DFT results

[RPBE] Al3Ni (space group Pnma), rearranged defect that replaces one Al with O (remark: not checked against measurements): formation energy relative to that of interstitial O next to a vacancy of Al, vacancy on the 8d Al site = -0.48 eV